orthorhombic Co3PtCu3 (#44) was studied in LDA, where its average DOS within approximately ±0.2 eV of the Fermi level equals 1.018 states/eV per atom, its near-E_F spin polarization equals -66.40 % and its highest spin moment of any atom equals 1.528 Bohr magnetons.
Within r²SCAN, monoclinic MgAg2TeSe4 (#10) is found to have a volume per atom of 22.4 A^3/atom.
Within HSE06, trigonal In2AlP2As (#156) ((0001) plane strained biaxially by +1.6%) is found to have a m_e* of 0.10 mₑ.
triclinic Hf2ZrSnS8 (#1) (under 0.5 GPa) was studied in r2SCAN+D3(BJ), where its longest Zr bond length in the first coordination shell equals 2.624 Å and its change in cell volume equals -1.635 %.